DFT results

| compound | space group | system | functional | mean distance to the nearest neighbour [Å] | distance between the film's outermost nuclei [Å] | shortest distance between two atoms [Å] |
|---|---|---|---|---|---|---|
| B19 MoIr | Pmma | (001) surface, 19.2 Å film | DFT-r2SCAN | 2.706 | 17.43 | 2.683 |